Simulation summary

formula & symmetry & case & method & result \\
\hline
Ca3RhIn3Ge2 & - & (10-10) film, about 13 Å thick (on the ordered crystal's own axes), with Sr for the outermost Ca & PBEsol & mean nearest-neighbor separation 2.863 Å; thickness between the outermost atoms 11.86 Å; substituent–host nearest-neighbor distance in the film 3.104 Å \\
tetragonal MgRh₄In₃ & I4/mmm, tetragonal & neutral In antisite on the Mg site, supercell of 32 atoms & r2SCAN & density of electronic states g(E) within roughly 0.4 eV on either side of the Fermi level 0.287 states/eV per atom \\